Simulation summary

formula & space group & functional & remark & energy of mixing from HgTl2PbBr4 and HgIn2PbBr4 in the C2/m structure [meV/atom] \\
\hline
HgTlInPbBr₄ & No. 8 & PBEsol+D3(BJ) & doubtful: it relaxed to a cell whose proportions differ from the given one's by over 8% & -0.281 \\